Simulation summary

At the Boltzmann equation in the hybrid HSE06 level, CuAlSeS [I212121] shows a relative coherence contribution to the lattice thermal conductivity at 300 K (BTE, HSE06) of 3.00 %, a ratio of maximum to minimum directional lattice thermal conductivity at 300 K from the Boltzmann transport equation with HSE06 of 1.10, a lattice thermal conductivity along the least conductive direction at 300 K (BTE, HSE06) of 4.63 W/m-K, an avg. phonon linewidth/frequency (300 K, BTE, HSE06) of 2.90 % and an orientation-averaged phonon thermal conductivity at 300 K calculated with the HSE06 hybrid functional of 4.91 W/m-K.
At the Boltzmann equation in the hybrid HSE06 level, rhombohedral ordered Ga0.5Al0.5Sb [R3m] shows a relative coherence contribution to the lattice thermal conductivity at 300 K (BTE, HSE06) of 0.13 %, a ratio of maximum to minimum directional lattice thermal conductivity at 300 K from the Boltzmann transport equation with HSE06 of 1.06, a lattice thermal conductivity along the least conductive direction at 300 K (BTE, HSE06) of 41.80 W/m-K, an avg. phonon linewidth/frequency (300 K, BTE, HSE06) of 0.36 %, a mean phonon thermal conductivity at 300 K from Boltzmann transport with the HSE06 hybrid functional of 43.34 W/m-K and an orientation-averaged phonon thermal conductivity at 300 K for a crystallite size of 20 nm, calculated with the HSE06 hybrid functional of 4.34 W/m-K.
According to Boltzmann equation in the hybrid HSE06, Mg2NbN3 [C2/c] has a relative coherence contribution to the lattice thermal conductivity at 300 K (BTE, HSE06) of 2.22 %, a ratio of maximum to minimum directional lattice thermal conductivity at 300 K from the Boltzmann transport equation with HSE06 of 2.37, a lattice thermal conductivity along the least conductive direction at 300 K (BTE, HSE06) of 13.47 W/m-K, an avg. phonon linewidth/frequency (300 K, BTE, HSE06) of 1.40 %, a mean phonon thermal conductivity at 300 K from Boltzmann transport with the HSE06 hybrid functional of 19.81 W/m-K and an orientation-averaged phonon thermal conductivity at 300 K for a crystallite size of 50 nm, calculated with the HSE06 hybrid functional of 7.8 W/m-K.